Simulation summary

[HSE06+D3] Ga2TeSe (No. 62), 2D sheet, N = 2 layers: cleavage energy E_cl = 0.2 J/m^2
[WC] WMn2Si (tungsten manganese silicide) (No. 225) (remark: doubtful): electronic density of states near the Fermi level (within about 0.2 eV) = 0.401 states/eV per atom
[hybrid DFT (HSE06)] NbNi2 intermetallic (No. 63), (110) surface plane, thickness t = 7.7 Å: work function Φ = 3.5 eV
[DFT (PBEsol)] TaMo intermetallic (No. 47), (001) surface plane, thickness t = 11.4 Å: electronic density of states near the Fermi level (within about 0.2 eV) = 0.759 states/eV per atom
[hybrid DFT (HSE06)] In2GaAl2Sb5 (indium gallium aluminum antimonide) (No. 119), (100) surface plane, thickness t = 8.9 Å: computed band gap E_g = 1.2 eV
[DFT (r2SCAN)] La6BiSe5 (lanthanum bismuth selenide) (No. 12): electronic density of states near the Fermi level (within about 0.4 eV) = 0.566 states/eV per atom
[r2SCAN+D3(BJ)-ATM] AlB2N3 (No. 6), antimony on the nitrogen site (SbN) (site 4 of 6), 1 of 36 replaced (remark: doubtful: the cell isn't fully relaxed): energy of substitution = 10.3 eV
[DFT (LDA)] Ta10W intermetallic (No. 12), (001) surface plane, thickness t = 12.3 Å: electronic density of states near the Fermi level (within about 0.2 eV) = 1.260 states/eV per atom
[PBEsol+DMFT] Rh5CoAl4 (P4/mmm), (110) surface, 6.3 Å film: computed band gap E_g = 0.0 eV
[optB88-vdW] Ta2WSi2 (tantalum tungsten silicide) (No. 127), (100) surface plane, thickness t = 13.1 Å (remark: doubtful: it includes the strain energy of another functional's geometry): specific surface energy = 2.4 J/m^2
[r2SCAN+rVV10] MnIr2Ni6 intermetallic (No. 2), (001) surface plane, thickness t = 10.8 Å (remark: not the ground state): work function Φ = 4.5 eV
[DFT (PBEsol)] Cd4HgSeTe4 (No. 1), copper on the cadmium site (CuCd) (site 4 of 4), 1 of 12 replaced: energy of substitution = 1.0 eV
[DFT (PBEsol)] LaSc2In3 intermetallic (No. 123), manganese on the scandium site (MnSc), 1 of 8 replaced: electronic density of states near the Fermi level (within about 0.4 eV) = 0.791 states/eV per atom, near-E_F spin polarization = -2.46 %, net magnetic moment of the simulation cell (spin only) = 4.22 μB, highest spin moment of any atom = 3.706 μB
[DFT (PBEsol)] SiGe3C4 (No. 8), neutral carbon vacancy (VC) (site 4 of 4), periodic cell with 32 atoms: computed energy gap between occupied and unoccupied states = 0.118 eV
[rev-vdW-DF2] HfPtS4 (hafnium platinum sulfide) (No. 12): hole effective mass (harmonic mean over directions) = 0.660 mₑ
[hybrid DFT (HSE06)] In2MnTeO8(100) (No. 65), thickness t = 9.9 Å (remark: doubtful: the k-points may have missed a band edge, or a crossing of bands): E_vac − E_CBM = 6.9 eV
[DFT (r2SCAN)] CaBiS2Br(010) (No. 12), thickness t = 8.0 Å: computed direct gap E_g,dir = 2.545 eV
[hybrid DFT (HSE06)] PtPd3Ga4 (R3), neutral Pt vacancy, 32-atom cell: electronic density of states near the Fermi level (within about 0.4 eV) = 0.239 states/eV per atom
[r2SCAN+rVV10] Ti5Ni4P4 (titanium nickel phosphide) (No. 2): electronic density of states near the Fermi level (within about 0.4 eV) = 0.650 states/eV per atom
[BEEF-vdW] Hf5N4 (hafnium nitride) (No. 87), (100) surface plane, thickness t = 14.2 Å: electronic density of states near the Fermi level (within about 0.2 eV) = 0.469 states/eV per atom
[DFT (PBEsol)] MgGa5 intermetallic (No. 12): volume per atom = 18 A^3/atom
[DFT (PBEsol)] RuPtGa2 intermetallic (No. 123), neutral platinum vacancy (VPt), relative to the pure elements, supercell of 32 atoms: defect formation energy = 1.2 eV
[EV93] VMn2Zn intermetallic (No. 123), (110) surface plane, thickness t = 6.2 Å (remark: doubtful): magnetization M = 1.0 μB per atom
[hybrid DFT (HSE06)] PtPd2Ge4 (platinum palladium germanide) (No. 166), (11-20) surface plane, thickness t = 7.9 Å: work function Φ = 4.7 eV